r²SCAN gives cubic RhMg2Ge (space group F-43m) a formation energy per atom of -0.29 eV/atom.
r2SCAN+rVV10 predicts that Ga3V(NO2)4(NO3)16 (space group C2) has a formation energy per atom of -0.48 eV/atom.
r2SCAN+rVV10 predicts that Tb32BePo31 (space group Pm-3m) has a formation energy per atom of -1.15 eV/atom.
r2SCAN+U+rVV10 gives monoclinic CrICl2 (space group C2/m) a formation energy per atom of -1.13 eV/atom. In the lab, CrICl2 (phase not stated) shows a formation enthalpy of -100 kcal/mol, or -1.08 eV/atom (298 K).